Computed values

Br₂NbSe₂ [C2/m, #12]; r2SCAN+rVV10; elastic constant (C46) -0.4 GPa
La2FeSi2 [C2/m]; r²SCAN; largest spin moment within a sphere 2.61 μB